Calculated properties

CaZrIr₂ (P4/mmm, tetragonal) by HSE06 -> volume per atom 18.7 A^3/atom
BeHgZn2Te4 (P-4m2) by PBEsol (remark: without LO-TO splitting) -> highest-frequency Γ mode without LO–TO splitting 447 cm^-1